Compound & System & Theory & E$_B$(Ir 4f7/2) (E$_F$ = 0, calibrated to one experimental line) [eV] & Ir 4f7/2 core-level shift with respect to the substrate line [eV] \\
\hline
bare Ir(111) surface & surface Ir atom (bonded to 9 Ir, and to O of the adsorbate; level with the adsorbate-free surface's top heavy atom) beside intact adsorbed iPrOH, surface coverage 0.98 nm⁻² & RPBE ΔSCF on r²SCAN+rVV10 geometries & 60.63 & -0.18 \\